First-principles data

Formula, Symmetry, Case, Method, Remark, Surface energy [J m-2], experiment
Sc2CoGa, Fm-3m, (111)-oriented surface, r2SCAN, -, 1.73, -
Ag7Hg(AsO4)(SO4)Te2, P2_1, (100)-oriented surface, r2SCAN, -, 0.36, -
(NH4)3NaSn4F12, P1, (01-1)-oriented surface, r2SCAN, may be polar, 0.29, -
ZnIn4Al2SiP8, P2, (021)-oriented surface, r²SCAN+rVV10, -, 0.98, -
IrSiAs, Pmn2_1, (011)-oriented surface, r2SCAN, -, 1.68, -
CoFeN2, P-4m2, (201)-oriented surface, r2SCAN, -, 1.39, -
Ti2RuCu2, I4/mmm, (110)-oriented surface, r2SCAN, -, 1.99, -
Ni4TlPb4Bi8, P21, "(120) surface, no spin", r2SCAN, -, 0.18, -
Ti3ON3, I-43m, (100)-oriented surface, r2SCAN, -, 1.08, -
Sr3AgAsTe2, P6_3/mmc, (10-12)-oriented surface, r²SCAN+rVV10, -, 0.82, -
Pd8AuZn2, C2/m, (40-3)-oriented surface, r2SCAN, -, 1.59, -
RbKLa2S4, Pnma, (010)-oriented surface, r²SCAN+rVV10, -, 0.56, -
Dy2Mg2NiCuBi4, R3m, "(01-15) surface, no spin", r²SCAN+rVV10, -, 0.94, -
YNiSi3, Cmmm, "(131)-oriented surface, NSP calculation", r2SCAN, -, 1.39, -
FeO(ClO4), C2/c, (110) surface, r²SCAN+U+rVV10, -, 0.23, -
Pd5Cu2Ga, Pbam, (041)-oriented surface, r2SCAN, -, 1.51, -
Pb3CdRu4O14, R-3m, (10-11)-oriented surface, r2SCAN, -, 0.95, -
Mn15Si17O48, P1, (011)-oriented surface, r²SCAN+U, may be polar, 1.02, -
Cs2Au, P63/mmc, (11-20) surface, r²SCAN+rVV10, -, 0.05, -
KIn3Cr2V2Cl12, C2, (001)-oriented surface, r2SCAN, -, 0.21, -
TiO2, C2/m, (20-1) surface, r2SCAN, -, 0.76, "TiO2 (rutile, P42/mnm): mean surface energy = 2.2 J/m² (calorimetry)"
Hf3Au4Sn4, Pmn2_1, (111)-oriented surface, r2SCAN, -, 1.17, -
Ta35WN18, P1, (1-20) surface, r2SCAN, -, 3.01, -
NiBe3, I4/mmm, "(100)-oriented surface, NSP calculation", r2SCAN, -, 2.50, -
NaPt8, P3m1, (0001)-oriented surface, r2SCAN, -, 1.16, -
ZnGa6ON6, P6_3, (12-30)-oriented surface, r2SCAN, -, 1.72, -
CaNd2Ga2O7, Cc, (51-1)-oriented surface, r2SCAN, -, 1.34, -
alpha-quartz silica, P3_121, (10-11)-oriented surface, r2SCAN, -, 1.26, "surface energy = 0.5 J/m² (quartz, (10-11) face, 77 K)"
Na2HgSn2F12, R-3, (10-11)-oriented surface, r²SCAN+rVV10, -, 0.50, -
copper(II) chromate, Cmcm, (021)-oriented surface, r²SCAN+U, -, 0.45, -
Rb3Sc8S12, P-3m1, (0001) surface, r2SCAN, -, 0.38, -
ScSn2, P6_222, (21-31)-oriented surface, r2SCAN, -, 0.82, -